Within r2SCAN+rVV10, hydroxylated anatase TiO2(001) (4.7 terminal OH per nm²) with adsorbed XeF2 (molecular adsorbate, areal density 0.78 nm⁻²) (remark: the real surface's reconstruction is left out; at best metastable, as a reacted form is lower in r2SCAN+rVV10) is found to have a shortest interfacial F-Ti bond, adsorbate F to substrate Ti of 2.48 Å, a minimum H-bond length, surface O-H···F (H···acceptor distance) of 1.86 Å and a largest change in d(Xe–F) from the free to the adsorbed molecule of 0.031 Å.

Within r2SCAN+rVV10, adsorbed CHF3 on the clean (001) surface of C54-TiSi2 (molecular adsorbate, areal density 0.64 nm⁻²) (remark: the thin slab distorts; the surface is metastable, as it has a lower form) is found to have a shortest interfacial F-Ti bond, adsorbate F to substrate Ti of 2.29 Å, a largest change in d(C–F) from the free to the adsorbed molecule of 0.052 Å and a largest change in d(C–H) from the free to the adsorbed molecule of 0.000 Å.

Within RPBE, F2 adsorbed on TiN(111), with a full layer of NH in the places of the next N (coverage 1.08 per nm², reacted: split into 2 × F (on Ti), 1 F-F bond opened) (remark: an idealized termination) is found to have a shortest interfacial F-Ti bond, adsorbate F to substrate Ti of 1.86 Å.

Within rev-vdW-DF2, SiHF3/Ti5Si3(0001) with mixed Si/Ti termination (remark: the program warned about an electronic state) is found to have a nearest-neighbour F_ads–Ti_surf distance of 2.08 Å, a nearest-neighbour Si_ads–Ti_surf distance of 2.50 Å, a nearest-neighbour H_ads–Ti_surf distance of 1.83 Å, a longest intra-adsorbate F-Si bond length of 1.76 Å and a d_Si–H of the adsorbed species of 1.67 Å.